Calculated properties

| Crystal | Theory | Remark | Result |
|---|---|---|---|
| I4/mmm CaO2(001) on P42/mnm MgF2(100) | r2SCAN+rVV10 with HSE06 band edges | this method missed its lab check | CBM of CaO2 relative to MgF2 0.52 eV |
| cubic CsPbBr3(100)/hexagonal InN(11-20) stack | r2SCAN+rVV10 with HSE06 band edges | this method missed its lab check | CBM of CsPbBr3 relative to InN 1.01 eV |
| R-3m GeSb2Te4(0001) on Fm-3m KF(100) | r2SCAN+rVV10 with HSE06 band edges | this method missed its lab check | CBM of GeSb2Te4 relative to KF -4.78 eV |
| cubic PbSe(100)/B1 NaH(100) stack | r2SCAN+rVV10 with HSE06 band edges | this method missed its lab check | CBM of PbSe relative to NaH -3.58 eV |